DFT results

DFT-r2SCAN gives tetragonal CsRbOsO<sub>4</sub> (I-4, no. 82) an E<sub>f</sub> of -1.46 eV per atom.

SevenNet-0 (machine-learned potential) predicts that Sr6TaO8 (Fm-3m) has an E<sub>f</sub> of -2.79 eV per atom.

BLYP gives trigonal ordered Sr<sub>0.25</sub>Ca<sub>0.75</sub>Cu (P3m1, no. 156) (remark: doubtful: it includes the strain energy of another functional's geometry) an E<sub>f</sub> of -0.26 eV per atom.

DFT-r2SCAN predicts that monoclinic Pb<sub>3</sub>HgTe<sub>4</sub> (C2/c, no. 15) (P1 atomic arrangement with 42% mixed pairs) has an E<sub>f</sub> of -0.38 eV per atom.

AM05 gives orthorhombic RuCu<sub>2</sub> (Cmcm, no. 63) an E<sub>f</sub> of 0.29 eV per atom.

DFT-HSE06 gives hexagonal SrCaPt<sub>6</sub>In<sub>4</sub> (P6/mmm, no. 191) an E<sub>f</sub> of -0.79 eV per atom.

DFT-r2SCAN predicts that trigonal CaLaPd<sub>2</sub>As<sub>2</sub> (P-3m1, no. 164) has an E<sub>f</sub> of -1.26 eV per atom.

PET-MAD-S 1.6 (machine-learned potential) gives trigonal RaHg<sub>2</sub>P<sub>2</sub> (P-3m1, no. 164) an E<sub>f</sub> of -0.32 eV per atom.